Computed values

Task: estimate the GGA-PBEsol result for Cl_O in Bi₂O₂Te [I4/mmm] (substitution level 1/10).
Answer: calculated HOMO-LUMO gap 0.000 eV